## Sr$_{7}$V$_{4}$Te$_{12}$O$_{41}$ (No. 2)
r²SCAN results
bulk modulus K: 40 GPa

## Sc$_{9}$In$_{2}$Ga (No. 123)
r²SCAN results
magnetic moment: 0.47 Bohr magnetons per atom

## K$_{3}$SnSe$_{3}$ (No. 14)
r²SCAN+rVV10 results
second-order elastic constant C$_{46}$: 0.9 GPa

## C26H26F6N8O6Si (P-1)
r²SCAN+rVV10 results
energy offset between the first and second valence bands: 0.28 eV

## CaCu$_{2}$O$_{4}$ (No. 88)
r²SCAN results
bulk modulus K: 132 GPa

## Sc$_{4}$GaSbO (No. 63)
r²SCAN results
calculated band-gap energy (incl. SOC): 0.00 eV

## GdDyCu$_{2}$O$_{2}$S$_{2}$ (No. 99)
r²SCAN results
separation of the two highest valence bands in the VBM spin channel: 0.00 eV

## tetragonal SrSnO3 (I4/mcm)
r²SCAN results
hole effective mass in the ab plane: 3.2 m_0
hole effective mass along [001]: 1.3 m_0